First-principles data

CH3NC(CH3)NCH2 adsorbed on Ru/Si-terminated CsCl-type RuSi(110); detailed balance with unit sticking on r2SCAN+rVV10//rev-vdW-DF2 (remark: the same calculation in rev-vdW-DF2 missed its lab check on binding energies); log10 k$_{des}$(200 °C) in s⁻¹: -5.9; log10 k$_{des}$(300 °C) in s⁻¹: -1.5; log10 k$_{des}$(400 °C) in s⁻¹: 1.6
atomic Cl adsorbed on Sc/Si-terminated ScSi(010) (axes c < a < b); detailed balance with unit sticking on r2SCAN+rVV10//rev-vdW-DF2 (remark: the same calculation in rev-vdW-DF2 missed its lab check on binding energies; the program warned about an electronic state); log10 k$_{des}$(200 °C) in s⁻¹: -38.2; log10 k$_{des}$(300 °C) in s⁻¹: -29.1; log10 k$_{des}$(400 °C) in s⁻¹: -22.7
AlH$_{2}$(2,4-pentanedionate) on CoAl(110) with Al/Co termination, acac: acetylacetonate; detailed balance with unit sticking on RPBE//rev-vdW-DF2 (remark: the same calculation in rev-vdW-DF2 missed its lab check on binding energies; some starts fell apart, so it may be short-lived); log10 k$_{des}$(200 °C) in s⁻¹: -8.2; log10 k$_{des}$(300 °C) in s⁻¹: -3.7; log10 k$_{des}$(400 °C) in s⁻¹: -0.5
SiF$_{3}$CH$_{3}$ adsorbate on PtSi(011) with Si termination, indexed with axes b < a < c; detailed balance with unit sticking on rev-vdW-DF2 (remark: this method missed its lab check on binding energies); log10 k$_{des}$(200 °C) in s⁻¹: 12.9; log10 k$_{des}$(300 °C) in s⁻¹: 13.2; log10 k$_{des}$(400 °C) in s⁻¹: 13.4
Al(N(CH3)2)(CH3)2 adsorbed on Mo(111); detailed balance with unit sticking on rev-vdW-DF2 (remark: this method missed its lab check on binding energies); log10 k$_{des}$(200 °C) in s⁻¹: -18.0; log10 k$_{des}$(300 °C) in s⁻¹: -11.5; log10 k$_{des}$(400 °C) in s⁻¹: -6.9
CH$_{3}$OH adsorbed on the nitrogen-terminated (10$\bar{1}$1) face of epsilon-phase TaN; detailed balance with unit sticking on optB88-vdW//rev-vdW-DF2 (remark: the same calculation in rev-vdW-DF2 missed its lab check on binding energies); log10 k$_{des}$(200 °C) in s⁻¹: 0.7; log10 k$_{des}$(300 °C) in s⁻¹: 3.3; log10 k$_{des}$(400 °C) in s⁻¹: 5.2
SiCl$_{2}$I$_{2}$ on the Si/Ti-terminated C54 TiSi$_{2}$(131) surface (a < b < c setting); detailed balance with unit sticking on r2SCAN+rVV10//rev-vdW-DF2 (remark: the same calculation in rev-vdW-DF2 missed its lab check on binding energies; an adsorbate has partly split; some starts fell apart, so it may be short-lived); log10 k$_{des}$(200 °C) in s⁻¹: -9.4; log10 k$_{des}$(300 °C) in s⁻¹: -4.9; log10 k$_{des}$(400 °C) in s⁻¹: -1.7
adsorption system BH$_{2}$OC(CH$_{3}$)(CHC(CH$_{3}$)(O)) on rhodium (211); detailed balance with unit sticking on r2SCAN+rVV10//rev-vdW-DF2 (remark: the same calculation in rev-vdW-DF2 missed its lab check on binding energies; some starts fell apart, so it may be short-lived; the slab's lower magnetic state isn't used); log10 k$_{des}$(200 °C) in s⁻¹: -16.6; log10 k$_{des}$(300 °C) in s⁻¹: -10.4; log10 k$_{des}$(400 °C) in s⁻¹: -6.1
Si$_{3}$H$_{8}$ adsorbed on the (111) facet of CoSi$_{2}$ with Si as the terminating layer; detailed balance with unit sticking on optB88-vdW//rev-vdW-DF2 (remark: the same calculation in rev-vdW-DF2 missed its lab check on binding energies; an adsorbed state has a lower form, perhaps behind a barrier); log10 k$_{des}$(200 °C) in s⁻¹: 10.4; log10 k$_{des}$(300 °C) in s⁻¹: 11.4; log10 k$_{des}$(400 °C) in s⁻¹: 12.1
SiH3N(CH3)2 adsorbed on Si-terminated NbSi2(10-12); detailed balance with unit sticking on rev-vdW-DF2 (remark: this method missed its lab check on binding energies; some starts fell apart, so it may be short-lived); log10 k$_{des}$(200 °C) in s⁻¹: 1.3; log10 k$_{des}$(300 °C) in s⁻¹: 4.4; log10 k$_{des}$(400 °C) in s⁻¹: 6.5
cyclo[CH(SiCl$_{3}$)CHCHCHCH] on the Ni termination of δ-Ni$_{2}$Si(100) (cell axes b < a < c); detailed balance with unit sticking on optB88-vdW//rev-vdW-DF2 (remark: the same calculation in rev-vdW-DF2 missed its lab check on binding energies); log10 k$_{des}$(200 °C) in s⁻¹: -3.8; log10 k$_{des}$(300 °C) in s⁻¹: 0.2; log10 k$_{des}$(400 °C) in s⁻¹: 2.9
CH$_{2}$CHOH adsorbed on the Ni(111) surface; detailed balance with unit sticking on r2SCAN+rVV10//rev-vdW-DF2 (remark: the same calculation in rev-vdW-DF2 missed its lab check on binding energies); log10 k$_{des}$(200 °C) in s⁻¹: 4.2; log10 k$_{des}$(300 °C) in s⁻¹: 6.4; log10 k$_{des}$(400 °C) in s⁻¹: 8.0
HCHO/TiN(100) with mixed N/Ti termination; detailed balance with unit sticking on RPBE//rev-vdW-DF2 (remark: the same calculation in rev-vdW-DF2 missed its lab check on binding energies); log10 k$_{des}$(200 °C) in s⁻¹: 10.4; log10 k$_{des}$(300 °C) in s⁻¹: 11.5; log10 k$_{des}$(400 °C) in s⁻¹: 12.3
Hacac adsorbed on Co/Si-terminated CoSi(100), Hacac: acetylacetone (enol); detailed balance with unit sticking on r2SCAN+rVV10//rev-vdW-DF2 (remark: the same calculation in rev-vdW-DF2 missed its lab check on binding energies; the slab's lower magnetic state isn't used); log10 k$_{des}$(200 °C) in s⁻¹: -0.1; log10 k$_{des}$(300 °C) in s⁻¹: 3.3; log10 k$_{des}$(400 °C) in s⁻¹: 5.6
BH$_{2}$N(CH$_{3}$)$_{2}$ adsorbed on the W(110) surface; detailed balance with unit sticking on RPBE//rev-vdW-DF2 (remark: the same calculation in rev-vdW-DF2 missed its lab check on binding energies); log10 k$_{des}$(200 °C) in s⁻¹: 1.5; log10 k$_{des}$(300 °C) in s⁻¹: 4.4; log10 k$_{des}$(400 °C) in s⁻¹: 6.4
AlCl adsorbed on Al-terminated RuAl(100); detailed balance with unit sticking on optB88-vdW//rev-vdW-DF2 (remark: the same calculation in rev-vdW-DF2 missed its lab check on binding energies); log10 k$_{des}$(200 °C) in s⁻¹: 1.0; log10 k$_{des}$(300 °C) in s⁻¹: 3.5; log10 k$_{des}$(400 °C) in s⁻¹: 5.3
SiCl$_{3}$I/RhSi(011) (MnP-type, Si-terminated, axes b < a < c); detailed balance with unit sticking on rev-vdW-DF2 (remark: this method missed its lab check on binding energies); log10 k$_{des}$(200 °C) in s⁻¹: 10.1; log10 k$_{des}$(300 °C) in s⁻¹: 11.1; log10 k$_{des}$(400 °C) in s⁻¹: 11.8
Rh(CH$_{2}$CHCH$_{2}$)(CO)$_{2}$/RhAl(110) with mixed Al/Rh termination; detailed balance with unit sticking on r2SCAN+rVV10//rev-vdW-DF2 (remark: the same calculation in rev-vdW-DF2 missed its lab check on binding energies); log10 k$_{des}$(200 °C) in s⁻¹: -16.1; log10 k$_{des}$(300 °C) in s⁻¹: -10.0; log10 k$_{des}$(400 °C) in s⁻¹: -5.8
Ru(EtCp)2 adsorbed on Ru(10-15); detailed balance with unit sticking on optB88-vdW//rev-vdW-DF2 (remark: the same calculation in rev-vdW-DF2 missed its lab check on binding energies); log10 k$_{des}$(200 °C) in s⁻¹: -14.6; log10 k$_{des}$(300 °C) in s⁻¹: -9.0; log10 k$_{des}$(400 °C) in s⁻¹: -5.1
AlHBr$_{2}$ adsorbed on the Al-terminated (110) surface of γ-TiAl; detailed balance with unit sticking on optB88-vdW//rev-vdW-DF2 (remark: the same calculation in rev-vdW-DF2 missed its lab check on binding energies); log10 k$_{des}$(200 °C) in s⁻¹: -4.0; log10 k$_{des}$(300 °C) in s⁻¹: -0.4; log10 k$_{des}$(400 °C) in s⁻¹: 2.2
TiI4 adsorbate on the Si termination of TiSi(210) (axis convention b < c < a); detailed balance with unit sticking on optB88-vdW//rev-vdW-DF2 (remark: the same calculation in rev-vdW-DF2 missed its lab check on binding energies); log10 k$_{des}$(200 °C) in s⁻¹: -13.9; log10 k$_{des}$(300 °C) in s⁻¹: -8.4; log10 k$_{des}$(400 °C) in s⁻¹: -4.6
Co(EtCp)2 adsorbed on Co(0001); detailed balance with unit sticking on optB88-vdW//rev-vdW-DF2 (remark: the same calculation in rev-vdW-DF2 missed its lab check on binding energies); log10 k$_{des}$(200 °C) in s⁻¹: 0.3; log10 k$_{des}$(300 °C) in s⁻¹: 3.6; log10 k$_{des}$(400 °C) in s⁻¹: 5.9
Al(CH3)2Br adsorbed on Al/Sc-terminated Al3Sc(111); detailed balance with unit sticking on rev-vdW-DF2 (remark: this method missed its lab check on binding energies; some starts fell apart, so it may be short-lived); log10 k$_{des}$(200 °C) in s⁻¹: 2.5; log10 k$_{des}$(300 °C) in s⁻¹: 5.1; log10 k$_{des}$(400 °C) in s⁻¹: 6.8
NiI2 adsorbed on Si-terminated NiSi2(111); detailed balance with unit sticking on rev-vdW-DF2 (remark: this method missed its lab check on binding energies); log10 k$_{des}$(200 °C) in s⁻¹: -20.1; log10 k$_{des}$(300 °C) in s⁻¹: -13.6; log10 k$_{des}$(400 °C) in s⁻¹: -9.0
CH$_{2}$CH$_{2}$CH$_{2}$CHCH ring adsorbed on Al/Ni-terminated NiAl(110); detailed balance with unit sticking on r2SCAN+rVV10//rev-vdW-DF2 (remark: the same calculation in rev-vdW-DF2 missed its lab check on binding energies); log10 k$_{des}$(200 °C) in s⁻¹: 10.5; log10 k$_{des}$(300 °C) in s⁻¹: 11.4; log10 k$_{des}$(400 °C) in s⁻¹: 12.0
CO/NiSi(111) with mixed Ni/Si termination; detailed balance with unit sticking on r2SCAN+rVV10//rev-vdW-DF2 (remark: the same calculation in rev-vdW-DF2 missed its lab check on binding energies); log10 k$_{des}$(200 °C) in s⁻¹: 5.2; log10 k$_{des}$(300 °C) in s⁻¹: 7.0; log10 k$_{des}$(400 °C) in s⁻¹: 8.3
Al(CH$_{3}$CH(CH$_{2}$)CH$_{3}$)2(Me-amd)* on Al–Ir-terminated IrAl(110), Me-amd: N,N'-dimethylacetamidinate; detailed balance with unit sticking on rev-vdW-DF2 (remark: this method missed its lab check on binding energies); log10 k$_{des}$(200 °C) in s⁻¹: -2.6; log10 k$_{des}$(300 °C) in s⁻¹: 1.6; log10 k$_{des}$(400 °C) in s⁻¹: 4.6
H$_{2}$/HfN(100) with mixed Hf/N termination; detailed balance with unit sticking on r2SCAN+rVV10//rev-vdW-DF2 (remark: the same calculation in rev-vdW-DF2 missed its lab check on binding energies; the program warned about an electronic state); log10 k$_{des}$(200 °C) in s⁻¹: 11.7; log10 k$_{des}$(300 °C) in s⁻¹: 11.9; log10 k$_{des}$(400 °C) in s⁻¹: 12.1
BCl$_{3}$ adsorbed on the Cu(111) surface; detailed balance with unit sticking on rev-vdW-DF2 (remark: this method missed its lab check on binding energies); log10 k$_{des}$(200 °C) in s⁻¹: 12.0; log10 k$_{des}$(300 °C) in s⁻¹: 12.6; log10 k$_{des}$(400 °C) in s⁻¹: 13.0
AlH2F adsorbed on Ir(111); detailed balance with unit sticking on rev-vdW-DF2 (remark: this method missed its lab check on binding energies; a bond is so stretched that an adsorbate may be little more than its pieces); log10 k$_{des}$(200 °C) in s⁻¹: -25.2; log10 k$_{des}$(300 °C) in s⁻¹: -17.9; log10 k$_{des}$(400 °C) in s⁻¹: -12.8
SiF$_{3}$CH$_{3}$ on tetragonal MoSi$_{2}$(112) with Si termination; detailed balance with unit sticking on rev-vdW-DF2 (remark: this method missed its lab check on binding energies); log10 k$_{des}$(200 °C) in s⁻¹: 12.8; log10 k$_{des}$(300 °C) in s⁻¹: 13.2; log10 k$_{des}$(400 °C) in s⁻¹: 13.4
NO(ads) on Al-terminated CuAl$_{2}$(001), θ phase; detailed balance with unit sticking on rev-vdW-DF2 (remark: this method missed its lab check on binding energies; some starts fell apart, so it may be short-lived); log10 k$_{des}$(200 °C) in s⁻¹: -18.2; log10 k$_{des}$(300 °C) in s⁻¹: -12.1; log10 k$_{des}$(400 °C) in s⁻¹: -7.8